Simulation summary

Crystal; Space group; Case; Method; Remark; Result
As3Mg2PPbSn; P1, No. 1; -; HSE06 hybrid DFT; -; minimum optical phonon frequency ω_min at the Γ point (imaginary modes negative) 61.23 1/cm
D022-Al3Mg; -; -; r2SCAN meta-GGA; -; minimum optical phonon frequency ω_min at the Γ point (imaginary modes negative) 188.3 1/cm
Al2InNP2; I-4m2, No. 119; -; DFT (PBEsol); -; minimum optical phonon frequency ω_min at the Γ point (imaginary modes negative) 79.03 1/cm
F3Sb; Cmcm, No. 63; -; PET-OMat-S+D3(BJ) (machine-learned potential); -; minimum optical phonon frequency ω_min at the Γ point (imaginary modes negative) -136.8 1/cm
BrClF2Pb2; P4mm, No. 99; -; PET-MAD-S 1.6 (machine-learned potential); -; minimum optical phonon frequency ω_min at the Γ point (imaginary modes negative) 35.47 1/cm
CsAlTe2 (cesium aluminum telluride); C2, No. 5; -; r2SCAN meta-GGA; doubtful; "minimum optical phonon frequency ω_min at the Γ point (imaginary modes negative) 20.86 1/cm; ⟨ε_∞⟩ 3.936; static refractive index n(0) averaged over directions 1.984"
CGe3PbSi2Sn; Cm, No. 8; -; r2SCAN meta-GGA; -; minimum optical phonon frequency ω_min at the Γ point (imaginary modes negative) 33.09 1/cm
SrMgZn3 intermetallic; I-4m2, No. 119; -; DFT (PBEsol); -; "minimum optical phonon frequency ω_min at the Γ point (imaginary modes negative) 99.20 1/cm; ab-plane electron-phonon resistivity at 300 K 12.53 uOhm cm; c-axis resistivity due to electron-phonon scattering at 300 K 14.32 uOhm cm; electron-phonon coupling constant λ 0.437; electron mean free path at 300 K 8.045 nm"
CNNbTi; P-6m2, No. 187; -; PET-OMat-S (machine-learned potential); -; minimum optical phonon frequency ω_min at the Γ point (imaginary modes negative) 104.9 1/cm
ScCoFeGe2; I-4m2; -1.5% biaxial strain in the (001) plane; DFT (PBEsol); -; minimum optical phonon frequency ω_min at the Γ point (imaginary modes negative) 142.2 1/cm
FeSi-type RuSi; P213; +1% uniaxial strain along [110], other dimensions held; HSE06 hybrid DFT; -; minimum optical phonon frequency ω_min at the Γ point (imaginary modes negative) 176.1 1/cm
In2PBi; R3m; -; PET-MAD-S 1.6 (machine-learned potential); -; minimum optical phonon frequency ω_min at the Γ point (imaginary modes negative) 23.50 1/cm